Simulation summary

crystal & symmetry & case & functional & energy relative to the unstrained cell [meV/atom] & mean in-plane stress, positive in tension [GPa] \\
\hline
Cd₂SeTe & P3m1, No. 156 & +1.6% isotropic strain within the (0001) plane & bond-order (force field) & 4.155 & 1.309 \\